Calculated properties

(101)-oriented alpha-cristobalite SiO2 with a silanol number of 4.9 OH/nm2 (all single silanols), reaction Ge-O-H* + LaCp3 → Ge-O-La(C5H5)2* + CpH (next cycle's ligand exchange; following O-H* + GeCl4 → O-GeCl3* + HCl and then O-GeCl3* + H2O → O-GeCl2(OH)* + HCl and then O-GeCl2(OH)* + H2O → O-GeCl(OH)2* + HCl and then O-GeCl(OH)2* + H2O → O-Ge(OH)3* + HCl; the grafted Ge is bonded to one O of the surface), 1.63 nm² cell by RPBE//r²SCAN+rVV10 (remark: not checked against measurements) -> reactant adsorption energy (negative if bound) 0.09 eV, reaction energy with reactants and products at infinite separation 0.27 eV, overall reaction energy at the most favourable site found (isolated reactants → isolated products) -0.29 eV, ΔE (separated reactants → adsorbed products, before desorption) 0.13 eV, gaseous product desorption energy 0.15 eV